Calculated properties

crystal  system  theory  remark  result
amorphous Ni50Zr50 with one Zr atom replaced by Ag  site average  r²SCAN  not checked against measurements; a learned potential made the glass; only 1 site gave a value; sites were chosen for an easy hop of the host's atom  vacancy binding energy, E_b, with a neighbouring Zr vacancy (positive if attractive) -0.17 eV; energy barrier for hopping into an adjacent Zr vacancy 0.28 eV
Li on Zr's site in amorphous ZrB2  mean over sites  r²SCAN  not checked against measurements; a learned potential made the glass; sites were chosen for an easy hop of the host's atom  vacancy binding energy, E_b, with a neighbouring Zr vacancy (positive if attractive) 0.08 eV; energy barrier for hopping into an adjacent Zr vacancy 0.25 eV; vacancy-hop activation energy relative to Zr self-diffusion (migration barrier difference minus binding energy) -1.12 eV
amorphous Ni50Zr50 with one Zr atom replaced by Li  site average  RPBE on r2SCAN geometries  not checked against measurements; a learned potential made the glass; only 1 site gave a value; sites were chosen for an easy hop of the host's atom  vacancy binding energy, E_b, with a neighbouring Zr vacancy (positive if attractive) -0.10 eV; energy barrier for hopping into an adjacent Zr vacancy 0.13 eV